Computed values

Bi2 Te3, free-standing 2D crystal
functional: PBE
ionization potential: 5.4 eV

In1 Li1 Te2 (space group P3m1, No. 156), biaxially strained by +2.25% in the (0001) plane, cell otherwise fixed
functional: PBEsol
remark: without LO-TO splitting
top optical phonon: 341 cm⁻¹

Ge1 Mg3 O6 Zn2 (space group P3m1, No. 156)
functional: PBEsol
volume: 12 Å³ per atom

h-WO3 (space group P6/mmm, No. 191), +3% [11-20]/[1-100] shear strain
functional: PBE
mean electron mass: 0.26 electron masses
experiment: unstrained WO3 (P21/c): electron mass 0.9 m_e (298 K, approximate value)

Mo3 S8 W1 (space group Imm2, No. 44), +0.8% (010) biaxial strain
functional: PBE+D3(BJ)
lattice constant a: 3.175 Å
lattice constant b: 24.10 Å
lattice constant c: 5.500 Å
density: 5.746 g/cm³
mean distance to the nearest neighbour: 2.405 Å
shortest distance from S to its first shell of neighbours: 2.404 Å

GaAlP2 (space group P-4m2), on the lattice of GaAlAs2
functional: LDA
lowest optical phonon at the zone centre (negative if imaginary): 132.7 cm⁻¹
mean electronic relative permittivity: 10.20

Mo1 Nb1 (space group Cmmm, No. 65)
functional: PBE
lattice constant a: 3.226 Å
lattice constant b: 4.594 Å
lattice constant c: 4.523 Å
density: 9.355 g/cm³
mean distance to the nearest neighbour: 2.778 Å

O6 Re1 Sr2 Zn1 (space group Fm-3m, No. 225)
functional: PBEsol
net moment: 0.1 μB per atom

Cd1 Ni1 Pt2 (space group C2/m, No. 12), biaxially strained by +1% in the (010) plane, cell otherwise fixed
functional: MACE-MPA-0 (machine-learned potential)
energy relative to the unstrained cell: 3.596 meV/atom
mean in-plane stress, positive in tension: 3.622 GPa

S1 Sn1 (space group Pnma, No. 62), -3% (100) biaxial strain
functional: PBEsol
energy relative to the unstrained cell: 13.64 meV/atom
mean in-plane stress, positive in tension: -3.089 GPa

Ge3 Hf1 O8 (space group P2/m, No. 10)
functional: PBEsol
volume: 10 Å³ per atom

Co1 Fe2 Pd1 (space group Cmmm, No. 65)
functional: TPSS
net moment: 1.9 μB per atom

WGeSi (space group Pm), +2% biaxial strain in the (001) plane
functional: PET-OMAD-S (machine-learned potential)
volume: 15 Å³ per atom

Ca6 Mn1 N5 (space group P63/mcm, No. 193), FM ordering
functional: PBEsol
net moment: 0.2 μB per atom

NbW (space group R-3m)
functional: PBEsol
volume: 17 Å³ per atom

Hg2 S2 Se1 Zn1 (space group I-4m2, No. 119)
functional: Stillinger-Weber (force field)
elastic constant C44: 17.58 GPa